DFT results

AuBa₆As₂ in C2/m by r²SCAN+rVV10 => volume 49 Å³/atom
PtRh₂Ni in P4/mmm by r²SCAN => volume 14 Å³/atom
Ba5Ga2Sb in I4/mcm by r²SCAN => volume 41 Å³/atom
W₄Hf₉Se in P6₃/mmc by r²SCAN => volume 20 Å³/atom